monoclinic Cu4Hg2Sn2SeSTe6 (Cm); rMS-RPBEl (remark: doubtful: it includes the strain energy of another functional's geometry); energy of mixing from Cu2HgSnSeTe3 and Cu2HgSnSTe3 in the Cm structure 0.577 meV/atom